clean CoSi₂(111) whose top three atomic planes are Si, Co and Si, in that order, reaction Ru(tmm)(CO)3 → Ru(tmm)(CO)2* + CO* (Ru(tmm)(CO)3 = tricarbonyl(trimethylenemethane)ruthenium) at a full inhibitor layer of (dimethylamino)trimethylsilane (bound by SiMe3(NMe2) → SiC5H14N* + H*; 2.7 per nm²), less one molecule per cell,, in-plane cell area 1.10 nm², pressure of the gas 10 Pa by transition-state theory on r2SCAN+rVV10 (remark: not checked against measurements; from a constrained structure, not a true saddle; the top may be a constrained point on the way into the layer; with estimated vibrations) → lg(r_net / s⁻¹) per site, competing pathways excluded, T = 150 °C -7.0, lg(r_net / s⁻¹) per site, competing pathways excluded, T = 250 °C -5.9, lg(r_net / s⁻¹) per site, competing pathways excluded, T = 350 °C -5.2
bare TiN(100), reaction [C6H6N]* + Mo(MeCp)(CO)2(NO) → [C6H6N]Mo(MeCp)(CO)(NO)* + CO (Mo(MeCp)(CO)2(NO) = dicarbonyl(methylcyclopentadienyl)(nitrosyl)molybdenum) at a full inhibitor layer of aniline (bound by aniline → C6H6N* + ½ H2; 4.5 per nm²), 1.78 nm² cell, gas at 10 Pa by transition-state theory on optB88-vdW//r2SCAN+rVV10 (remark: not checked against measurements; from a constrained structure, not a true saddle; its electronic state is in doubt; the final products' energy is unknown; with estimated vibrations) → lg(r_net / s⁻¹) per site, competing pathways excluded, T = 150 °C -47.2, lg(r_net / s⁻¹) per site, competing pathways excluded, T = 250 °C -38.8, lg(r_net / s⁻¹) per site, competing pathways excluded, T = 350 °C -33.1